## rhombohedral Lu$_3$Te$_2$SeH$_3$ [R32, No. 155]
vdW-DF-cx results
average volume per atom: 17 A^3/atom

## monoclinic GaCoZr$_2$ [P2$_1$/m, No. 11], molybdenum substitutional on zirconium (16-fold site), 1 in 16
DFT-PBEsol results
length of lattice vector a: 5.444 Å
b-axis length: 4.078 Å
c: 6.637 Å
⟨d⟩ from the doped site to its 2 NNs: 2.446 Å
lattice volume change on a per-atom basis: -3.123 %

## MgCu2O4 [I41/amd], neutral F interstitial, 28-atom cell
DFT-r2SCAN results
largest displacement of a host atom: 0.758 Å

## monoclinic MnCuNaSe$_2$ [Cm, No. 8], zinc substitutional on copper, 1 in 6
DFT-r2SCAN results
length of lattice vector a: 7.105 Å
b-axis length: 4.102 Å
c: 7.156 Å
⟨d⟩ from the doped site to its 7 NNs: 2.758 Å
lattice volume change on a per-atom basis: 0.448 %

## Ti5MnIr6 [P2/m]
DFT-PBEsol results
remark: not the ground state
DOS within ~0.4 eV of E$_F$: 0.780 states/eV per atom
electron spin polarization in an energy window around E$_F$: -12.22 %
G$_H$: 97.01 GPa
isotropic Young's modulus in the Voigt–Reuss–Hill (VRH) scheme: 256.2 GPa
highest spin magnetic moment among all atomic sites: 3.253 Bohr magnetons
Poisson's ratio ν$_H$ in the Hill approximation: 0.321

## tetragonal Y$_2$SiSe [P4/mmm, No. 123], neutral vacancy on the yttrium sublattice (next to 4 Se and 2 Si), 32-atom cell
r2SCAN+SOC results
DOS within ~0.4 eV of E$_F$: 0.329 states/eV per atom

## trigonal Cu$_2$IrMg$_3$ [P-3m1, No. 164]
DFT (LDA) results
remark: doubtful: it includes the strain energy of another functional's geometry
enthalpy of formation: -0.2 eV per atom

## tetragonal NiBa$_3$N$_2$O [P4/mmm, No. 123], sulfur substitutional on nitrogen, 1 in 8
r2SCAN+rVV10 results
calculated E$_{LUMO}$ − E$_{HOMO}$: 0.000 eV

## tetragonal CuRhScSi$_2$ [I-4m2, No. 119], neutral copper-on-rhodium antisite defect, 25-atom cell
vdW-DF-C09 results
DOS within ~0.4 eV of E$_F$: 0.502 states/eV per atom

## cubic In$_2$Ni$_6$N [Fm-3m, No. 225], neutral vacancy on the indium sublattice, 36-atom cell
HSEsol results
remark: doubtful: the average over energy may be far from the value at the Fermi level itself, and can even change the other way
DOS within ~0.4 eV of E$_F$: 0.388 states/eV per atom

## ScAuSn, (10-10) film, about 8 Å thick (on the ordered crystal's own axes), with Ag for the outermost Au
DFT-HSE06 results
calculated E$_{gap}$: 0.0 eV

## HfTi2VN4 [P4mm], Zr substituting for Ti (site 1 of 2), 1 in 8
DFT-r2SCAN results
ΔE$_{sub}$: 0.4 eV

## monoclinic SnGe$_3$S$_2$Te$_2$ [Pm, No. 6], selenium substitutional on sulfur (5-fold site), 1 in 8
DD-r2SCANH+SOC results
calculated largest spacing between adjacent energy levels near the Fermi level: 0.649 eV
calculated E$_{LUMO}$ − E$_{HOMO}$: 0.649 eV

## SmPtSi [I41md]
DFT-HSE06 results
magnetization M: 1.8 μB/atom

## pyrite-type palladium dinitride, ruthenium substitutional on palladium, 1 in 16
MACE-MPA-0 (machine-learned potential) results
ΔE$_{sub}$: 0.0 eV

## CuBS2 [I-42d], As substituting for B, 1 in 10
DFT-HSE06 results
remark: doubtful: it includes the strain energy of another functional's geometry
ΔE$_{sub}$: 3.1 eV

## hexagonal Ir$_3$Ti [P6$_3$/mmc, No. 194], (0001) surface, 8.8 Å film
HISS results
calculated E$_{gap}$: 0.0 eV

## tetragonal Pt$_3$Sc$_2$Ca [P4/mmm, No. 123]
DFT-PBEsol results
B$_0$: 112 GPa

## cubic AlLiKCsH$_6$ [F-43m, No. 216]
DFT-HSE06 results
shear sound speed (polycrystalline): 2.309 km s⁻¹
Debye temperature from elastic constants: 321.7 K

## Ta6NbCo6 [R-3m]
DFT-r2SCAN results
DOS within ~0.4 eV of E$_F$: 0.973 states/eV per atom
G$_H$: 117.1 GPa
isotropic Young's modulus in the Voigt–Reuss–Hill (VRH) scheme: 302.6 GPa
C$_{11}$: 429.8 GPa
C$_{12}$: 135.4 GPa
C$_{13}$: 158.5 GPa

## Y2ZrZn3 [P-3m1], (10-10) surface, 12.6 Å film
DFT-HSE06 results
DOS within ~0.2 eV of E$_F$: 0.676 states/eV per atom

## monoclinic SnSc$_8$SiGe$_2$S$_4$ [C2/m, No. 12]
DFT-PBEsol results
average volume per atom: 19 A^3/atom

## tetragonal AlZn$_4$La$_5$ [P4/mmm, No. 123]
r2SCAN+SOC results
DOS within ~0.2 eV of E$_F$: 1.024 states/eV per atom

## tetragonal Mo$_2$Nb [I4/mmm, No. 139]
DFT (LDA) results
remark: doubtful: it includes the strain energy of another functional's geometry
enthalpy of formation: -0.1 eV per atom